P_Se in Fe1 Rb1 Se2 (C2/c, No. 15) (1 out of 16) was studied in r2SCAN, where its energy of substitution equals 1.93 eV. Within LDA, Au substituting for Hg in Ag2HgI4 (P-42m) (1 in 4) is found to have an energy of substitution of 1.75 eV. Sr_La in Cu4 In1 La1 (F-43m, No. 216) (1 out of 4) was studied in PBEsol, where its energy of substitution equals 0.79 eV. Te_Mg in magnesium metagermanate ilmenite (1 out of 8) was studied in LAK (remark: doubtful: it includes the strain energy of another functional's geometry), where its energy of substitution equals 9.91 eV.